HSE06 predicts that Lu3Al3V2O12 (lutetium aluminum vanadium oxide) (Ia-3d) has a calculated lowest direct bandgap of 3.19 eV and a calculated energy gap including spin-orbit interaction of 3.19 eV.